- SrZrP2O8 (space group #164): HSE06 calculated lowest direct band-gap energy E_dir 5.617 eV
- Li4Se3S (space group #156), +5.4% [0001]/[11-20] shear strain: PBEsol calculated lowest direct band-gap energy E_dir 0.231 eV
- La2YAlO6 (space group #148): LC-ωPBE calculated lowest direct band-gap energy E_dir 11.82 eV
- BaAg2SiSe4 (space group #121): TASK calculated lowest direct band-gap energy E_dir 2.204 eV
- CuAgS4O10 (space group #2), in the unit cell of CuAgSe4O10: rVV10 (remark: doubtful: the gap is so narrow that the bands may be crossed or inverted) calculated lowest direct band-gap energy E_dir 0.043 eV
- LiCdCl3 (space group #221): HSE06@PBE calculated lowest direct band-gap energy E_dir 4.054 eV
- Sc2InGaN4 (space group #12): PBEsol calculated lowest direct band-gap energy E_dir 1.782 eV
- MgSiO3 (space group #161), pressure: 1.5 GPa: HSE06 calculated lowest direct band-gap energy E_dir 7.701 eV; vs observed: MgSiO3 (enstatite, Pbca) at ambient pressure: band gap = 8.8 eV (300 K, normal-incidence specular reflectance)